Computed values

ZnGaInO4 in P2/m, Hf–W defect pair (Hf_In–W_In), ordered cations, on the In site with 6 O neighbours (mean 2.19 Å) and the In site with 6 O neighbours (mean 2.19 Å), spin 1 μB at q = +3 and 2 μB at q = +2, metastable configuration at q = +3
functional: DD-r²SCAN
remark: the pair isn't bound at some charges; such values missed their lab check
Franck–Condon shift dFC in charge state +3, from the geometry of charge state +2: 0.97 eV
Huang-Rhys parameter for charge state +3, from the relaxed geometry of charge state +2: 23
effective phonon frequency ħΩ for charge state +3 in the +3/+2 configuration coordinate diagram: 37 meV
Franck–Condon shift dFC in charge state +2, from the geometry of charge state +3: 1.01 eV
Huang-Rhys parameter for charge state +2, from the relaxed geometry of charge state +3: 25
effective phonon frequency ħΩ for charge state +2 in the +3/+2 configuration coordinate diagram: 35 meV

monoclinic HfO2, S–vacancy defect pair (S_O–V_O), 3-fold Hf-coordinated O site (mean distance 2.08 Å) and 3-fold Hf-coordinated O site (mean distance 2.08 Å), total magnetic moment 1 μB for q = +3 and 0 μB for q = +2, metastable configuration for q = +3
functional: DD-r²SCAN
remark: it has rearranged away from the named sites; one charge is never the lowest (negative U); such values missed their lab check
Franck–Condon shift dFC in charge state +3, from the geometry of charge state +2: 1.04 eV
Huang-Rhys parameter for charge state +3, from the relaxed geometry of charge state +2: 33
effective phonon frequency ħΩ for charge state +3 in the +3/+2 configuration coordinate diagram: 25 meV
Franck–Condon shift dFC in charge state +2, from the geometry of charge state +3: 1.28 eV
Huang-Rhys parameter for charge state +2, from the relaxed geometry of charge state +3: 39
effective phonon frequency ħΩ for charge state +2 in the +3/+2 configuration coordinate diagram: 28 meV

alpha-Al2O3, Ta dopant on an Al site (Ta_Al), net magnetization 2 μB (q = 0), 3 μB (q = -1)
functional: DFT-r2SCAN
remark: such values missed their lab check
Franck–Condon shift dFC in charge state 0, from the geometry of charge state -1: 1.09 eV
Huang-Rhys parameter for charge state 0, from the relaxed geometry of charge state -1: 13
effective phonon frequency ħΩ for charge state 0 in the 0/-1 configuration coordinate diagram: 75 meV
Franck–Condon shift dFC in charge state -1, from the geometry of charge state 0: 1.05 eV
Huang-Rhys parameter for charge state -1, from the relaxed geometry of charge state 0: 13
effective phonon frequency ħΩ for charge state -1 in the 0/-1 configuration coordinate diagram: 73 meV

C-type Sc2O3, F dopant on an O site (F_O), net magnetization 0 μB (q = +1), 1 μB (q = 0)
functional: DD-r²SCAN
remark: from an extrapolated curve; such values missed their lab check
Franck–Condon shift dFC in charge state 0, from the geometry of charge state +1: 1.16 eV
Huang-Rhys parameter for charge state 0, from the relaxed geometry of charge state +1: 24

cubic Y2O3, Fe dopant on an Y site (Fe_Y), Y site with O coordination number 6 and average bond distance 2.28 Å, supercell moment 4 μB for charge +1, 5 μB for charge 0
functional: DFT-r2SCAN
remark: from an extrapolated curve; such values missed their lab check
Franck–Condon shift dFC in charge state +1, from the geometry of charge state 0: 1.04 eV
Huang-Rhys parameter for charge state +1, from the relaxed geometry of charge state 0: 24

diamond cubic Si in Fd-3m, In–In defect pair (In_Si–In_Si), net magnetization 0 μB (q = 0), 1 μB (q = -1)
functional: DD-r²SCAN
remark: such values missed their lab check
Franck–Condon shift dFC in charge state 0, from the geometry of charge state -1: 0.16 eV
Huang-Rhys parameter for charge state 0, from the relaxed geometry of charge state -1: 9.2
effective phonon frequency ħΩ for charge state 0 in the 0/-1 configuration coordinate diagram: 17 meV
Franck–Condon shift dFC in charge state -1, from the geometry of charge state 0: 0.19 eV
Huang-Rhys parameter for charge state -1, from the relaxed geometry of charge state 0: 8.9
effective phonon frequency ħΩ for charge state -1 in the 0/-1 configuration coordinate diagram: 21 meV

m-ZrO2, Ni dopant on a Zr site (Ni_Zr), net magnetization 1 μB (q = +1), 2 μB (q = 0)
functional: DFT-HSE06
remark: the same atoms are lower as another defect; such values missed their lab check
Franck–Condon shift dFC in charge state +1, from the geometry of charge state 0: 1.04 eV
Huang-Rhys parameter for charge state +1, from the relaxed geometry of charge state 0: 19
effective phonon frequency ħΩ for charge state +1 in the +1/0 configuration coordinate diagram: 47 meV
Franck–Condon shift dFC in charge state 0, from the geometry of charge state +1: 1.23 eV
Huang-Rhys parameter for charge state 0, from the relaxed geometry of charge state +1: 26
effective phonon frequency ħΩ for charge state 0 in the +1/0 configuration coordinate diagram: 42 meV

cubic CaF2, Y dopant on a Ca site (Y_Ca), overall spin moment 1 μB when the defect charge is 0, 0 μB when it is -1, metastable arrangement when it is 0
functional: HISS
remark: one charge is never the lowest (negative U); such values missed their lab check
Franck–Condon shift dFC in charge state 0, from the geometry of charge state -1: 1.46 eV
Huang-Rhys parameter for charge state 0, from the relaxed geometry of charge state -1: 38
effective phonon frequency ħΩ for charge state 0 in the 0/-1 configuration coordinate diagram: 31 meV
Franck–Condon shift dFC in charge state -1, from the geometry of charge state 0: 1.41 eV
Huang-Rhys parameter for charge state -1, from the relaxed geometry of charge state 0: 36
effective phonon frequency ħΩ for charge state -1 in the 0/-1 configuration coordinate diagram: 33 meV

α-quartz SiO2, P–P defect pair (P_Si–P_Si), overall spin moment 1 μB when the defect charge is -1, 0 μB when it is -2, metastable arrangement when it is -1
functional: HISS
remark: one charge is never the lowest (negative U); such values missed their lab check
Franck–Condon shift dFC in charge state -1, from the geometry of charge state -2: 1.88 eV
Franck–Condon shift dFC in charge state -2, from the geometry of charge state -1: 2.01 eV

bixbyite In2O3 in Ia-3, Te on O's site, net spin 0 μB at charge +4 and 1 μB at charge +3
functional: DD-r²SCAN
remark: it has rearranged away from the named sites; one charge is never the lowest (negative U); such values missed their lab check
Franck–Condon shift dFC in charge state +4, from the geometry of charge state +3: 1.32 eV
Huang-Rhys parameter for charge state +4, from the relaxed geometry of charge state +3: 53
effective phonon frequency ħΩ for charge state +4 in the +4/+3 configuration coordinate diagram: 22 meV
effective phonon frequency ħΩ for charge state +3 in the +4/+3 configuration coordinate diagram: 22 meV

4H-SiC in P63mc, vanadium dopant on a Si site complexed with a Si vacancy, at the h site of Si and the k site of Si, spin moment 1 μB in charge state -2 and 0 μB in charge state -3
functional: HISS
remark: the spin is unsure; a lower electronic state was found; may be a broken-symmetry spin state; such values missed their lab check
Franck–Condon shift dFC in charge state -2, from the geometry of charge state -3: 0.36 eV
Huang-Rhys parameter for charge state -2, from the relaxed geometry of charge state -3: 5.3
effective phonon frequency ħΩ for charge state -2 in the -2/-3 configuration coordinate diagram: 60 meV
Franck–Condon shift dFC in charge state -3, from the geometry of charge state -2: 0.36 eV
Huang-Rhys parameter for charge state -3, from the relaxed geometry of charge state -2: 5.4
effective phonon frequency ħΩ for charge state -3 in the -2/-3 configuration coordinate diagram: 59 meV

cubic diamond (C), S-vacancy complex (S_C–V_C), net magnetization 1 μB (q = -1), 0 μB (q = -2)
functional: DFT-HSE06
remark: such values missed their lab check
Franck–Condon shift dFC in charge state -1, from the geometry of charge state -2: 0.18 eV
Huang-Rhys parameter for charge state -1, from the relaxed geometry of charge state -2: 2.1
effective phonon frequency ħΩ for charge state -1 in the -1/-2 configuration coordinate diagram: 88 meV
Franck–Condon shift dFC in charge state -2, from the geometry of charge state -1: 0.18 eV
Huang-Rhys parameter for charge state -2, from the relaxed geometry of charge state -1: 2.1
effective phonon frequency ħΩ for charge state -2 in the -1/-2 configuration coordinate diagram: 88 meV

zinc-blende GaP, H in an interstitial position (H_i), overall spin moment 1 μB when the defect charge is 0, 0 μB when it is -1, metastable arrangement when it is -1
functional: DFT-HSE06
remark: one charge is never the lowest (negative U); such values missed their lab check
Franck–Condon shift dFC in charge state 0, from the geometry of charge state -1: 0.27 eV
Huang-Rhys parameter for charge state 0, from the relaxed geometry of charge state -1: 14
effective phonon frequency ħΩ for charge state 0 in the 0/-1 configuration coordinate diagram: 18 meV
Franck–Condon shift dFC in charge state -1, from the geometry of charge state 0: 0.26 eV
Huang-Rhys parameter for charge state -1, from the relaxed geometry of charge state 0: 14
effective phonon frequency ħΩ for charge state -1 in the 0/-1 configuration coordinate diagram: 18 meV

ZnTe in F-43m, Zn vacancy (V_Zn), net magnetization 1 μB (q = -1), 0 μB (q = -2)
functional: DD-r²SCAN
remark: from an extrapolated curve; such values missed their lab check
Franck–Condon shift dFC in charge state -1, from the geometry of charge state -2: 0.11 eV
Huang-Rhys parameter for charge state -1, from the relaxed geometry of charge state -2: 10

wurtzite GaN, Zn–vacancy defect pair (Zn_Ga–V_Ga), net magnetization 3 μB (q = -1), 2 μB (q = -2)
functional: DD-r²SCAN
remark: the spin is unsure; the pair isn't bound at some charges; such values missed their lab check
Franck–Condon shift dFC in charge state -1, from the geometry of charge state -2: 0.52 eV
Huang-Rhys parameter for charge state -1, from the relaxed geometry of charge state -2: 12
effective phonon frequency ħΩ for charge state -1 in the -1/-2 configuration coordinate diagram: 35 meV
Franck–Condon shift dFC in charge state -2, from the geometry of charge state -1: 0.62 eV
Huang-Rhys parameter for charge state -2, from the relaxed geometry of charge state -1: 14
effective phonon frequency ħΩ for charge state -2 in the -1/-2 configuration coordinate diagram: 37 meV

β-Si3N4 in P63/m, P on Si's site next to a vacancy of N, on the N site with 3 Si neighbours at a mean 1.74 Å, net spin 1 μB at charge +1 and 0 μB at charge 0
functional: HISS
remark: one charge is never the lowest (negative U); such values missed their lab check
Franck–Condon shift dFC in charge state +1, from the geometry of charge state 0: 0.95 eV
Huang-Rhys parameter for charge state +1, from the relaxed geometry of charge state 0: 19
effective phonon frequency ħΩ for charge state +1 in the +1/0 configuration coordinate diagram: 43 meV
Franck–Condon shift dFC in charge state 0, from the geometry of charge state +1: 1.10 eV
Huang-Rhys parameter for charge state 0, from the relaxed geometry of charge state +1: 19
effective phonon frequency ħΩ for charge state 0 in the +1/0 configuration coordinate diagram: 52 meV

A-La2O3, C dopant on a La site (C_La), overall spin moment 0 μB when the defect charge is -1, 1 μB when it is -2, metastable arrangement when it is -1
functional: HISS
remark: it has rearranged away from the named sites; one charge is never the lowest (negative U); the same atoms are lower as another defect; such values missed their lab check
Franck–Condon shift dFC in charge state -1, from the geometry of charge state -2: 1.50 eV
Huang-Rhys parameter for charge state -1, from the relaxed geometry of charge state -2: 45
effective phonon frequency ħΩ for charge state -1 in the -1/-2 configuration coordinate diagram: 29 meV
effective phonon frequency ħΩ for charge state -2 in the -1/-2 configuration coordinate diagram: 32 meV

2H-AlN, Hf dopant on an Al site (Hf_Al), net magnetization 0 μB (q = +1), 1 μB (q = 0)
functional: HISS
remark: such values missed their lab check
Franck–Condon shift dFC in charge state +1, from the geometry of charge state 0: 1.17 eV
Huang-Rhys parameter for charge state +1, from the relaxed geometry of charge state 0: 25
effective phonon frequency ħΩ for charge state +1 in the +1/0 configuration coordinate diagram: 42 meV
Franck–Condon shift dFC in charge state 0, from the geometry of charge state +1: 0.84 eV
Huang-Rhys parameter for charge state 0, from the relaxed geometry of charge state +1: 18
effective phonon frequency ħΩ for charge state 0 in the +1/0 configuration coordinate diagram: 40 meV

rutile SnO2 in P42/mnm, Fe dopant on a Sn site (Fe_Sn), net magnetization 3 μB (q = +1), 4 μB (q = 0)
functional: DFT-r2SCAN
remark: a lower electronic state was found; such values missed their lab check
Franck–Condon shift dFC in charge state +1, from the geometry of charge state 0: 0.74 eV
Huang-Rhys parameter for charge state +1, from the relaxed geometry of charge state 0: 14
effective phonon frequency ħΩ for charge state +1 in the +1/0 configuration coordinate diagram: 46 meV
Franck–Condon shift dFC in charge state 0, from the geometry of charge state +1: 0.84 eV
Huang-Rhys parameter for charge state 0, from the relaxed geometry of charge state +1: 15
effective phonon frequency ħΩ for charge state 0 in the +1/0 configuration coordinate diagram: 49 meV

Si2N2O in Cmc21, Ni on Si's site, net spin 5 μB at charge +1 and 4 μB at charge 0
functional: DFT-r2SCAN
remark: the spin is unsure; one charge would lose its carrier to a band; from an extrapolated curve; such values missed their lab check
Franck–Condon shift dFC in charge state +1, from the geometry of charge state 0: 0.45 eV
Huang-Rhys parameter for charge state +1, from the relaxed geometry of charge state 0: 6.9

rutile GeO2 in P42/mnm, vacancy of Ge, net spin 1 μB at charge -3 and 0 μB at charge -4
functional: DFT-HSE06
remark: such values missed their lab check
Franck–Condon shift dFC in charge state -3, from the geometry of charge state -4: 0.97 eV
Huang-Rhys parameter for charge state -3, from the relaxed geometry of charge state -4: 20
effective phonon frequency ħΩ for charge state -3 in the -3/-4 configuration coordinate diagram: 40 meV
Franck–Condon shift dFC in charge state -4, from the geometry of charge state -3: 1.54 eV
Huang-Rhys parameter for charge state -4, from the relaxed geometry of charge state -3: 30
effective phonon frequency ħΩ for charge state -4 in the -3/-4 configuration coordinate diagram: 46 meV

zinc-blende ZnS in F-43m, P on S's site, net spin 0 μB at charge +1 and 1 μB at charge 0
functional: DFT-r2SCAN
remark: the spin is unsure; one charge would lose its carrier to a band; from an extrapolated curve; such values missed their lab check
Franck–Condon shift dFC in charge state +1, from the geometry of charge state 0: 0.27 eV

gallium arsenide, Tc dopant on a Ga site, total spin moment of 1 μB in the +1 charge state and 0 μB in the 0 charge state
functional: DFT-HSE06
remark: such values missed their lab check
Franck–Condon shift dFC in charge state +1, from the geometry of charge state 0: 0.07 eV
Huang-Rhys parameter for charge state +1, from the relaxed geometry of charge state 0: 3.2
effective phonon frequency ħΩ for charge state +1 in the +1/0 configuration coordinate diagram: 21 meV
Franck–Condon shift dFC in charge state 0, from the geometry of charge state +1: 0.07 eV
Huang-Rhys parameter for charge state 0, from the relaxed geometry of charge state +1: 3.2
effective phonon frequency ħΩ for charge state 0 in the +1/0 configuration coordinate diagram: 21 meV

MgO in Fm-3m, Pt dopant on a Mg site (Pt_Mg), net magnetization 0 μB (q = +2), 1 μB (q = +1)
functional: DD-r²SCAN
remark: such values missed their lab check
Franck–Condon shift dFC in charge state +2, from the geometry of charge state +1: 1.85 eV
Huang-Rhys parameter for charge state +2, from the relaxed geometry of charge state +1: 25
effective phonon frequency ħΩ for charge state +2 in the +2/+1 configuration coordinate diagram: 72 meV
Franck–Condon shift dFC in charge state +1, from the geometry of charge state +2: 1.94 eV
Huang-Rhys parameter for charge state +1, from the relaxed geometry of charge state +2: 28
effective phonon frequency ħΩ for charge state +1 in the +2/+1 configuration coordinate diagram: 66 meV